- amorphous In-Ga-Zn oxide (In:Ga:Zn = 10:1:1), O atom (neighbours In at 2.11 Å (which has 6 O), In at 2.12 Å (4 O), Zn at 2.13 Å (4 O), In at 2.28 Å (3 O); 3.35 Å from the defect) at an O vacancy (charge 0; the missing O was bonded to 3 In; nearest metals In at 1.3 Å, In at 1.9 Å, In at 2.5 Å, In at 3.6 Å and In at 3.6 Å), 1 eV broadening, energy scale calibrated to ZnO's measured peak: r²SCAN with a full core hole (remark: such values missed their lab check; a learned potential made the glass; includes a lasting rearrangement of the glass) rising-edge energy at 0.25 Mb in the O K-edge absorption spectrum 531.48 eV, centroid energy of the O K-edge absorption spectrum between 528 and 548 eV 538.12 eV, O K-edge XAS peak position (1st of 2 peaks) 533.1 eV, O K-edge absorption peak energy (2nd of 2 peaks) 538.2 eV
- nickel (#225), H<sub>i</sub> center, FM state, most stable position, H 6-fold coordinated to Ni: RPBE (remark: rough, from a coarse k-mesh) defect relaxation volume 2.1 Å³
- gaseous GeH(GeH3), name: (germyl)hydridogermanium: ωB97X-D3(BJ) Ge–H distance (center to ligand) 1.587 Å, Ge-Ge internuclear distance 2.466 Å, Ge-Ge-H angle (at the central atom) 89 degrees
- a-SiO<sub>2</sub> with an OH site density of 4.1 sites/nm², (cyclopentadienyl)tris(dimethylamido)hafnium adsorbed on a full inhibitor layer of trimethoxy(propyl)silane (bound by Si(nPr)(OMe)3 + H* → SiC5H13O2* + CH4O; 2.8 per nm²), slab cell with a surface area of 1.45 nm²: transition-state theory on rev-vdW-DF2//r²SCAN+rVV10 (remark: not checked against measurements; one patch of a glass that a learned potential made; the slab has a lower form; with estimated vibrations) log10 of the molecular desorption rate constant in s⁻¹ at 150 °C 12.8
- a 4-atom Cu cluster on bare CoSi2(111), ending in a Si-Co-Si trilayer, unreacted with the surface: r²SCAN+rVV10 (remark: this method missed its lab check; the flat form isn't level) energy of the heaped or upright form less the flat-lying form 2.36 eV
- Ta(CH<sub>3</sub>)Cl* → TaCl* + CH<sub>3</sub>* on Si-terminated TaSi<sub>2</sub>(10-12): harmonic transition-state theory on r²SCAN+rVV10//rev-vdW-DF2 (remark: the same calculation in rev-vdW-DF2 missed its lab check on barriers) lg(k<sub>fwd</sub>/s⁻¹) at 200 °C 6.6, lg(k<sub>fwd</sub>/s⁻¹) at 300 °C 7.8, lg(k<sub>fwd</sub>/s⁻¹) at 400 °C 8.6, log10 of the reverse reaction rate per site in s⁻¹ at unit coverages and 300 °C 2.9
- clean TiN(100), intact adsorbed TaCl5, surface coverage 0.86 nm⁻²: r²SCAN on r²SCAN+rVV10 geometries surface work function in the presence of the adsorbate 4.73 eV
- HfO<sub>2</sub> in the tetragonal P42/nmc phase with 6.25% lanthanum and 6.25% niobium substitution on the cation sublattice, on a (001) polar-phase template at -2% epitaxial strain, in its own energetically favored orientation, one Hf<sub>28</sub>La<sub>2</sub>Nb<sub>2</sub>O<sub>64</sub> quasirandom configuration: r²SCAN+rVV10 (remark: the tetragonal cell is distorted, and is tetragonal only on average) La effective coordination number 7.7, mean bond length of lanthanum atoms 2.403 Å, Hf effective coordination number 6.4, mean bond length of hafnium atoms 2.117 Å, Nb effective coordination number 4.6, mean bond length of niobium atoms 1.926 Å
- amorphous HfO2 with 6.7 OH per nm², surface Hf atom (bonded to 6 O, and to Br of the adsorbate; 3.1 Å below the adsorbate-free surface's top heavy atom) beside intact adsorbed HfBr4, coverage 0.84 per nm²: r²SCAN ΔSCF on r²SCAN+rVV10 geometries (remark: its lab check passed, but had no case like this; one small patch, and a learned potential made the glass; its calibration, in a metal, may not carry over; less sure for a transition metal in a compound) Hf 4f7/2 BE (vs. E<sub>vac</sub> of the adsorbate-free surface, one-point calibration to experiment) 21.02 eV
- surface reaction C<sub>2</sub>H<sub>5</sub>(a) → C<sub>2</sub>H<sub>4</sub>(a) + H(a) on the N termination of ε-TaN(10-11): harmonic transition-state theory on optB88-vdW//rev-vdW-DF2 (remark: the same calculation in rev-vdW-DF2 missed its lab check on barriers) lg(k<sub>fwd</sub>/s⁻¹) at 200 °C 10.2, lg(k<sub>fwd</sub>/s⁻¹) at 300 °C 10.7, lg(k<sub>fwd</sub>/s⁻¹) at 400 °C 11.1, log10 of the reverse reaction rate per site in s⁻¹ at unit coverages and 300 °C 2.8
- gas-phase dissociative ionization e⁻ + GaMe2(nPr) → GaMe2⁺ + nPr + 2 e⁻: B2GP-PLYP-D3(BJ)//ωB97X-D3(BJ) (remark: not checked against measurements) thermochemical threshold at 0 K 8.90 eV
- diamond cubic Si (Fd-3m), Cr on Si's site, net spin 2 μB at charge 0 and 3 μB at charge -1: DD-r²SCAN (remark: may be a broken-symmetry spin state) mass-weighted structural difference ΔQ = (Σ m<sub>i</sub> ΔR_i²)^½ between charge states 0 and -1 2.26 amu^½ Å, maximum ionic displacement between the 0 and -1 charge states 0.18 Å